Computed values

PBE0-D3(BJ)//ωB97X-D3(BJ) gives the gas-phase ligand exchange GeCl4 + Al(N(CH3)2)3 → GeCl3N(CH3)2 + Al(N(CH3)2)2Cl (remark: not checked against measurements) an enthalpy of reaction at 298 K of -52.6 kJ/mol.
r2SCAN+rVV10//PBE0-D3(BJ) predicts that the gas-phase reaction AlH2I → AlHI + H (remark: not checked against measurements) has a reaction enthalpy at 298 K of 326.1 kJ/mol.
r2SCAN-D4//ωB97X-D3(BJ) predicts that the gas-phase formation of IrH(CO)3 and BH2Cl from IrCl(CO)3 and BH3 via ligand exchange (remark: not checked against measurements) has an enthalpy of reaction at 298 K of -34.3 kJ/mol.
ωB97M-V//PBE0-D3(BJ) gives the gas-phase reaction Ta(iBu)Cl4 → TaHCl4 + Me2C=CH2 (remark: not checked against measurements) a reaction enthalpy at 298 K of 101.8 kJ/mol, a reaction free energy at 298 K and 1 bar of 51 kJ/mol, a reaction free energy at 500 K and 1 bar of 14 kJ/mol and a reaction free energy at 700 K and 1 bar of -22 kJ/mol.
r2SCAN-D4//PBE0-D3(BJ) gives the gas-phase reaction MgI2 + NH3 → MgI(NH2) + HI (remark: not checked against measurements) a reaction enthalpy at 298 K of 137.8 kJ/mol.
r2SCAN-D4//ωB97X-D3(BJ) gives the gas-phase reaction MoO2Br2 + Si(OH)(NH2)3 → MoO(OSi(NH2)3)(OH)Br2 (second reactant: a molecular model of a silanol on nitride; surface modeled: silicon nitride) (remark: not checked against measurements; the new group bends back onto the metal, which a surface may not allow) an enthalpy of reaction at 298 K of -55.7 kJ/mol.
CCSD(T)//ωB97X-D3(BJ) gives the gas-phase oxidative addition CoCp(CO) + H2 → CoH2Cp(CO) (remark: the same calculation in ωB97M-V missed its lab check on transition metals' reaction enthalpies; a large T1 diagnostic) an enthalpy of reaction at 298 K of -81.9 kJ/mol.
ωB97M-V//PBE0-D3(BJ) gives the gas-phase reaction NbF4 → NbF3 + F (remark: not checked against measurements; a ground state's spin is unsure) a reaction enthalpy at 298 K of 553.3 kJ/mol.
PBE0-D3(BJ) gives the gas-phase reaction Hf(MeCp)(NMe2)3 → Hf(MeCp)H(NMe2)2 + MeN=CH2 (remark: not checked against measurements) a reaction enthalpy at 298 K of 188.2 kJ/mol and a reaction entropy at 298 K and 1 bar of 169 J/(mol K).
PBE0-D3(BJ) gives the gas-phase reaction MoCp(CO)2(NO) → Mo(CO)2(NO) + Cp (remark: not checked against measurements) a reaction enthalpy at 298 K of 485.0 kJ/mol and a reaction entropy at 298 K and 1 bar of 214 J/(mol K).
PBE0-D3(BJ) gives the gas-phase reaction SiF2(CH3)2 → C2H6 + SiF2 (remark: not checked against measurements) a reaction enthalpy at 298 K of 218.8 kJ/mol and a reaction entropy at 298 K and 1 bar of 147 J/(mol K).
ωB97M-V//PBE0-D3(BJ) gives the gas-phase reaction HfCl3(NEtMe) → HfCl3(NHMe) + C2H4 (remark: not checked against measurements) a reaction enthalpy at 298 K of 85.4 kJ/mol, a reaction free energy at 298 K and 1 bar of 36 kJ/mol, a reaction free energy at 500 K and 1 bar of 1 kJ/mol and a reaction free energy at 700 K and 1 bar of -33 kJ/mol.